Computed values

Compound & Space group & Case & Theory & Result \\
\hline
RbNb2O5 & Cmmm & -2.25% biaxial strain in the (001) plane & SCAN & near-Fermi-level density of states (DOS, window half-width ≈ 0.2 eV) 0.186 states/eV per atom \\
In2Ag & R-3m, rhombohedral & - & revPBE & near-Fermi-level density of states (DOS, window half-width ≈ 0.2 eV) 0.400 states/eV per atom; mean magnitude of the group velocity on the Fermi surface 10.89 10⁵ m/s \\
VSnSe4 & P3m1 & - & DFT-LDA & near-Fermi-level density of states (DOS, window half-width ≈ 0.2 eV) 0.440 states/eV per atom; electron spin polarization in an energy window around EF 67.36 %; highest spin moment of any atom 1.173 Bohr magnetons \\
HgPbTe2 & R-3m, rhombohedral & at 1 GPa & r2SCAN meta-GGA & near-Fermi-level density of states (DOS, window half-width ≈ 0.2 eV) 0.325 states/eV per atom; mean magnitude of the group velocity on the Fermi surface 6.387 10⁵ m/s \\
HgZrH6 & R-3m & - & GGA-PBE & near-Fermi-level density of states (DOS, window half-width ≈ 0.2 eV) 0.204 states/eV per atom \\
hexagonal close-packed aluminium & - & - & PW91 & near-Fermi-level density of states (DOS, window half-width ≈ 0.2 eV) 0.421 states/eV per atom; mean magnitude of the group velocity on the Fermi surface 14.66 10⁵ m/s \\
SbGaSe2Te & Cm & -1.5% biaxial strain in the (100) plane & PBE+D3(BJ) & near-Fermi-level density of states (DOS, window half-width ≈ 0.2 eV) 0.337 states/eV per atom; strain-induced change in total energy 2.902 meV/atom; average in-plane stress (tensile positive) -1.191 GPa \\
Ga3Li & Pm-3m, cubic & constrained to the LuGa3 lattice & WC & near-Fermi-level density of states (DOS, window half-width ≈ 0.2 eV) 0.409 states/eV per atom \\
ZnIn2Pd & Pmm2, orthorhombic & - & r2SCAN meta-GGA & near-Fermi-level density of states (DOS, window half-width ≈ 0.2 eV) 0.277 states/eV per atom; mean magnitude of the group velocity on the Fermi surface 9.132 10⁵ m/s \\
Co6TiTa & P-6m2, hexagonal & - & WC & near-Fermi-level density of states (DOS, window half-width ≈ 0.2 eV) 1.155 states/eV per atom \\
1T-titanium(IV) selenide & - & (0001) biaxial strain, ε = -0.8% & r2SCAN+rVV10 & near-Fermi-level density of states (DOS, window half-width ≈ 0.2 eV) 0.205 states/eV per atom; mean magnitude of the group velocity on the Fermi surface 3.680 10⁵ m/s; strain-induced change in total energy 1.528 meV/atom; average in-plane stress (tensile positive) -1.216 GPa \\
Pt2PdTiSi3Ge & Pm, monoclinic & -2.25% strain along [001], no Poisson relaxation & BLYP & near-Fermi-level density of states (DOS, window half-width ≈ 0.2 eV) 0.501 states/eV per atom \\